First-principles data

Q: What does r²SCANh give for Pd3Zn2O8 (C2/m, monoclinic)?
A: The theoretical widest gap near the Fermi level is 2.104 eV and the theoretical gap between filled and empty levels is 2.104 eV.

Q: What does DFT (PBEsol) give for SrMg2Ag2Sn2 (R-3m, rhombohedral)?
A: The bulk modulus is 49 GPa.

Q: What does MGGAC give for Pd substituting for Pt (8-fold site) in Pt2Te (C2/m) (1 in 24)?
A: The density of states within about 0.4 eV of the Fermi level is 0.416 states/eV per atom.

Q: What does DFT-LDA give for a neutral H interstitial in VRh6Al (P4/mmm, tetragonal) (32-atom supercell, referenced to the pure elements) (remark: doubtful: it includes the strain energy of another functional's geometry)?
A: The formation energy is -0.45 eV.